{"compound": "amorphous In-Ga-Zn oxide (In:Ga:Zn = 3:1:1)", "system": "O atom (neighbours Ga at 1.87 Å (which has 4 O), In at 2.13 Å (5 O), In at 2.20 Å (4 O); 3.24 Å from the defect) at an O vacancy holding one H (charge 0; as H on metal; the missing O was bonded to 2 In and 1 Zn; nearest metals In at 1.9 Å, Zn at 2.0 Å, In at 2.5 Å, Ga at 3.3 Å and In at 3.5 Å)", "method": "LAK on r2SCAN geometries", "remark": "not checked against measurements; a learned potential made the glass; it may ionize in a larger cell; this form is never the stable one in HSE06", "A_iso(¹⁷O) [MHz]": -40.5, "¹⁷O hyperfine principal value (smallest in magnitude) [MHz]": -32.0, "intermediate-magnitude principal value of the ¹⁷O hyperfine tensor [MHz]": -32.1, "¹⁷O hyperfine tensor eigenvalue of greatest magnitude [MHz]": -57.5}
{"compound": "Si4O5N2 glass", "system": "reaction Si-O + H2 → Si-H + H-O of one molecule with one Si-O bond, in the transition state, for a 1.65 Å bond chosen as representative, where the Si under attack is bound to 2 O and 2 N and the departing O to 2 Si at 139° to the bond", "method": "r2SCAN+rVV10", "remark": "a learned potential made the glass; the highest of 2 saddles", "Bader atomic charge Q of the attacked silicon centre [e]": 3.09, "leaving O Bader charge [e]": -1.53, "atoms-in-molecules (AIM) net charge of the molecule's attacking hydrogen [e]": -0.63, "partial charge (Bader) on the transferred H [e]": 0.58}
{"compound": "amorphous ternary oxide containing gallium and zinc in a mole ratio of 5 to 1", "system": "O atom (bonded to 3 Ga; 3.88 Å from the defect) at an O vacancy holding two H (charge +2; as one H on metal and a hydroxyl; the missing O was bonded to 2 Ga and 1 Zn; nearest metals Ga at 1.8 Å, Ga at 2.1 Å, Zn at 2.5 Å, Ga at 2.9 Å and Ga at 3.1 Å)", "method": "DFT-r2SCAN", "remark": "not checked against measurements; a learned potential made the glass; without the cell's charged background, about 0.2 eV higher per unit of positive charge; with the core hole its sign may differ", "initial-state O 1s core-level shift (CLS) from the mean O binding energy in the defect-free film [eV]": 0.03, "initial-state ΔBE(O 1s) vs. the same atom without the defect [eV]": 0.14}
{"compound": "reaction Si3H8* → SiH3SiH2* + SiH3* on Si-terminated NbSi2(10-12) precovered with 3.9 N(CH3)2 per nm²", "system": "1.53 nm² of surface per periodic cell", "method": "harmonic transition-state theory on optB88-vdW//rev-vdW-DF2", "remark": "the same calculation in rev-vdW-DF2 missed its lab check on clean surfaces' barriers; an adsorbed state may be short-lived; it may split as it lands; the surface itself rearranges; the layer rearranges into a higher form than its reference, and a lower one may exist; only an estimate, as no saddle converged", "200 °C forward rate constant, log10(k/s⁻¹)": -3.3, "300 °C forward rate constant, log10(k/s⁻¹)": -1.3, "400 °C forward rate constant, log10(k/s⁻¹)": 0.2}
{"compound": "Pt(MeCp)Me3 adsorbed on bare β-Si3N4(0001)", "system": "adsorbed as the whole molecule, 0.67 per square nanometre", "method": "r2SCAN+rVV10", "remark": "partly dissociated, with a bond stretched by over 18%; the surface is metastable, as it has a lower form; at best metastable, as a reacted form is lower in r2SCAN+rVV10", "substrate deformation energy E_def,sub [eV]": 0.85, "adsorbate preparation energy [eV]": 2.69, "interaction energy of the deformed adsorbate and surface [eV]": -5.95, "E_ads,nl (nonlocal dispersion part of the adsorption energy) [eV]": -0.70}
{"compound": "SiF4 on Ir(100)", "method": "rev-vdW-DF2", "internal F-Si bond length of the adsorbate [Å]": 1.57}
{"compound": "rutile stannic oxide", "space_group": "P42/mnm", "system": "complex formed by a substitutional Sb impurity at the Sn site and a substitutional Zn impurity at the Sn site, charge 0, spin 1/2, about Cs symmetry, nucleus: Sn with 6 O at 2.00 to 2.13 Å, 2.13 Å from the atom with the most spin", "method": "r2SCAN on HSE06 geometries", "remark": "the isotropic part lacks core polarization", "isotropic ¹¹⁹Sn hyperfine coupling constant A_iso [MHz]": 154, "¹¹⁹Sn dipolar hyperfine coupling T (A∥ = a_iso + 2T) [MHz]": 5.29}
{"compound": "cristobalite-like germanium(IV) selenide", "space_group": "I-42d", "system": "substitutional Ir impurity at the Ge site", "method": "DFT-HSE06", "remark": "the carriers may be the host's own; a further charge may be stable", "lowest stable charge state [e]": -3}
{"compound": "clean α-Fe2O3(01-12)", "system": "reaction Fe* + Hhfac(g) → Fe(hfac)* + H* (on O) at a top Fe atom (originally bonded to 5 O), simulation cell with a 1.35 nm² cross-section parallel to the surface", "method": "r2SCAN+rVV10", "remark": "not checked against measurements", "reaction energy ΔE for taking up the ligand [eV]": -2.47}
{"compound": "H-terminated Ge(100)-(2×1) (one H per dimer atom)", "system": "Ta atom (in C8H24N4Ta; bonded to 4 N, and to Ge of the surface) of the adsorbed product of the step Ge-H* + Ta(NMe2)5 → Ge-Ta(NMe2)4* + HNMe2, coverage 0.78 × 10¹⁴ cm⁻²", "method": "r2SCAN ΔSCF on r2SCAN+rVV10 geometries", "remark": "not checked against measurements; the product may have lower forms; less sure for a transition metal in a compound", "initial-state part of the Ta 4f7/2 shift (relative to Ta bonded to 5 N in gaseous Ta(NMe2)5) [eV]": 1.68}
{"compound": "RP Sr5Ti4O13 with 2 Al substituted for Ti and 1 O vacancy in a 2-formula-unit cell", "system": "lowest-energy arrangement found, stress-free, in C2, axes from the undistorted RP structure with a ≤ b", "method": "DFT-PBEsol", "remark": "not checked against measurements; includes local shifts around the defects", "average polar shift of Ti in the a direction [Å]": 0.000, "mean polar off-centring of titanium along the b axis [Å]": 0.000, "mean Ti polar displacement ⟨uc⟩ [Å]": 0.037}
{"compound": "unpassivated MgO(100) surface", "system": "etch step COF2(g) → COF (on 1 Mg and 1 O) + F (on 2 Mg), with the surface's Mg-O parted (COF2 breaking its C-F bond), computational cell spanning 1.41 nm² in the surface plane", "method": "r2SCAN+rVV10", "remark": "the product is barely a minimum", "ΔZPE of reaction, from isolated reactants to product [eV]": 0.03}